Simulation summary

Task: estimate the GGA-PBE result for a neutral missing tellurium atom (next to 3 Sb and 3 Te) in rhombohedral GeSb₂Te₄ (space group R-3m) (28-atom supercell, elemental reference states) (remark: doubtful: it includes the strain energy of another functional's geometry).
Answer: defect formation enthalpy ΔH_f 0.47 eV

Task: estimate the r²SCAN result for orthorhombic Nb₄W₂TaMo₃ (space group Amm2).
Answer: average distance d_avg from Ta to the 8 nearest atoms 2.803 Å

Q: What does r²SCAN give for orthorhombic Hf₃Nb₅C₂N₆ (space group Amm2)?
A: The average distance d_avg from C to the 6 nearest atoms is 2.208 Å.

Q: What does GGA-PBE give for a two-dimensional crystal of Bi₂Se₂Te?
A: The electron affinity (EA) is 4.88 eV.

Q: What does GGA-PBE give for a two-dimensional crystal of GeBiSbTe₂Se₂?
A: The theoretical VBM–CBM gap is 0.89 eV.

Task: estimate the GGA-PBEsol result for a (111)-oriented slab of PtNi₃ (roughly 8 Å in thickness, outermost Pt sites occupied by Fe).
Answer: work function Φ 4.80 eV

Task: estimate the DFT-LDA result for the (110) face of orthorhombic tridymite (SiO₂) (space group C222₁) (slab thickness = 13.1 Å).
Answer: electron affinity (EA) 5.08 eV
When SiO2 (amorphous) is measured, the electron affinity is 0.9 eV (300 K, approximate).

Q: What does WC give for the B2 CoAl(110) surface (space group Pm-3m) (slab thickness = 11.9 Å)?
A: The electronic density of states near the Fermi level (within about 0.2 eV) is 0.471 states/eV per atom.